| Compound | System | Theory | Remark | ΔE_ads relative to the clean surface (positive = weaker adsorption) [eV] |
|---|---|---|---|---|
| cyclo[C(CH2)CHCHCHCHCH] adsorbed on Mo(110) precovered with 9.1 O per nm² | cell cross-section 1.75 nm^2 | rev-vdW-DF2 | this method missed its lab check on clean surfaces; the clean surface's cell may differ in width | 1.33 |